## α-cristobalite SiO2(101) with 4.9 single silanols per nm², band of the Mo-Cl stretch of Cl bonded to Mo (one mode per cell) at the reacting site before the step O-MoCl3(OH)* + H2O → O-MoCl2(OH)2* + HCl (earlier: MoCl5 binds at O-H and loses Cl as HCl, then H2O replaces the grafted group's Cl with OH, releasing HCl), 1.6 nm² cell
rev-vdW-DF2 results
remark: such values missed their lab check in r2SCAN+rVV10; less sure, as it couples to atoms that were held
band position (harmonic approximation): 401 1/cm

## otherwise H-saturated Si(110) surface, loss peak (mostly the Si-H stretch of SiH bonded to Ge and two Si) in the infrared difference spectrum (after less before, reacting groups only, field normal to the surface, 20 cm-1 line width) of the step Si2H6(g) → Si2H5* + H* (at two bonded surface atoms (bare Si and bare Ge)), simulation cell of 1.3 nm²
r2SCAN+rVV10 results
remark: the product may have lower forms
band position (harmonic approximation): 2129 1/cm

## hydroxylated m-HfO$_{2}$($\bar{1}$11) surface (OH coverage: 2.3 nm⁻² terminal, 2.3 nm⁻² bridging), band of the symmetric Hf-O stretch of OH bonded to two Hf (mixed with the bend of OH bonded to two Hf; Hf-O stretch of OH bonded to two Hf; 2 modes per cell) at the reacting site after the step O-H* + HfBr4 → O-HfBr3* + HBr, simulation cell of 1.3 nm²
rev-vdW-DF2 results
remark: such values missed their lab check in r2SCAN+rVV10; the product may have lower forms; less sure, as it couples to atoms that were held
intensity-weighted ⟨ν̃_harm⟩: 479 1/cm

## otherwise H-terminated Si$_{0.75}$Ge$_{0.25}$(001)-(2×1), gain peak (mostly the symmetric Si-H stretch of SiH3 bonded to Si) in the infrared difference spectrum (after less before, reacting groups only, field normal to the surface, 20 cm-1 line width) of the step Si2H6(g) → SiH3* + SiH3* (at the two atoms of one dimer (bare Si and bare Si)), simulation cell of 2.4 nm²
r2SCAN+rVV10 results
remark: the product may have lower forms
band position (harmonic approximation): 2197 1/cm

## amorphous InGaZnO$_{4}$ surface model (OH coverage = 6.9 nm⁻²), band of the bend of OH bonded to Al, Ga and In (the higher in wavenumber of 2 such; one mode per cell) at the reacting site after the step O-H* + O-AlMe2* → (O)2AlMe* + CH4 (earlier: AlMe3 monomer binds at O-H and loses Me as CH4), simulation cell of 1.2 nm²
r2SCAN+rVV10 results
remark: such values missed their lab check in r2SCAN+rVV10; one small patch, and a learned potential made the glass; noisy force constants; the product may have lower forms
band position (harmonic approximation): 1161 1/cm
harmonic frequency ω of the deuterated analog (D for H): 851 1/cm

## wurtzite GaN (P63mc), P on N's site next to interstitial Be, charge +2, Cs symmetry, local vibrational mode: the 4th highest of 6, in a phonon gap
DFT-r2SCAN results
remark: its lab check passed, but had no case like this
harmonic wavenumber ν̃: 472 1/cm

## cubic InP (F$\bar{4}$3m), V$_\text{P}$-Be$_\text{In}$, charge 0, Cs symmetry, local vibrational mode: the highest of 9
PBEsol at r2SCAN's lattice results
harmonic vibrational frequency (64-site supercell, single k-point): 556 1/cm

## β-Si3N4(0001) with 6.0 OH and 6.0 NH per nm², band of the O-H stretch of hydrogen-bonded OH bonded to Si (the lower in wavenumber of 2 such; one mode per cell) at the reacting site after the step O-H* + Hf(NMe2)4 → O-Hf(NMe2)3* + HNMe2, 1.5 nm² cell
DFT-PBEsol results
remark: such values missed their lab check in r2SCAN+rVV10; the product may have lower forms
band position (harmonic approximation): 3110 1/cm

## bare Ir(111), band of the antisymmetric C-H stretch of CH3 bonded to N (2 modes per cell) at the reacting site after the step SiMe3* → SiMe2* + Me* (earlier: SiMe3(NMe2) dissociates at its bond to NMe2), 1.0 nm² cell
rev-vdW-DF2 results
remark: such values missed their lab check in r2SCAN+rVV10; the product may have lower forms
intensity-weighted ⟨ν̃_harm⟩: 2975 1/cm

## wurtzite ZnO (P6$_{3}$mc), Na$_\text{Zn}$-Ga$_\text{Zn}$, charge 0, C1 symmetry, local vibrational mode: the 3rd highest of 3 found about its light atoms, mostly of atoms other than the defect's Na
RPBE at r2SCAN's lattice results
remark: its lab check passed, but had no case like this; the defect has a further local mode, which wasn't calculated; may lie within the host's longitudinal optical band
harmonic wavenumber ν̃: 589 1/cm

## bare Ru(0001), band of the C-H stretch of CH3 bonded to Ru and Si (the lower in wavenumber of 2 such; 2 modes per cell) at the reacting site after the step SiHMe3 → SiMe3* + H*, 1.0 nm² cell
DFT-PBEsol results
remark: such values missed their lab check in r2SCAN+rVV10; the product may have lower forms
intensity-weighted ⟨ν̃_harm⟩: 2364 1/cm

## GaAs(110), with one OH on each top Ga and one H on each top As, band of the bend of OH bonded to Ga (the lower in wavenumber of 2 such; 2 modes per cell) at the reacting site after the step O-H* + MoO2Cl2 → O-MoO2Cl* + HCl, 1.4 nm² cell
r2SCAN+rVV10 results
remark: the product may have lower forms
intensity-weighted ⟨ν̃_harm⟩: 851 1/cm
harmonic frequency ω of the deuterated analog (D for H): 639 1/cm